First-principles data

compound  symmetry  theory  remark  enthalpy of mixing ΔH_mix from the C2/m end members Hf2ZrTi2N5 and Mo2ZrTi2N5 [meV/atom]
HfMoZrTi2N5  Cm, monoclinic  PET-OMAD-S (machine-learned potential)  doubtful: the cell and its end members may not have kept one structure  1.759